DFT results

SevenNet-l3i5 (machine-learned potential) run on Ba2CrTeO6 (space group Fm-3m, No. 225) finished: min. optical phonon freq. at Γ (imag. as negative) = 109.9 1/cm
DFT-HSE06 run on YNiSb (space group F-43m, No. 216) finished: calculated bandgap = 0.45 eV
optPBE-vdW run on Y2C electride (space group R-3m), +4.5% shear strain between [11-20] and [1-100] (remark: without LO-TO splitting) finished: ω_max(Γ) = 390 1/cm
DFT-PBEsol run on Cs3RbBr4 (space group Cmmm, No. 65) finished: calculated bandgap = 4.27 eV
DFT-r2SCAN run on wurtzite MgSe (space group P63mc) finished: atomic volume = 26.2 Å³/atom
DFT-HSE06 run on HgAt (space group F-43m, No. 216) finished: atomic volume = 49.8 Å³/atom
DFT-PBEsol run on KNaHOCl (space group Pm) finished: static dielectric constant ε0 = 6.9
DFT (LDA) run on Ag2Ga2SSe3 (space group C2, No. 5), -0.8% (001) biaxial strain finished: calculated lowest direct bandgap = 0.430 eV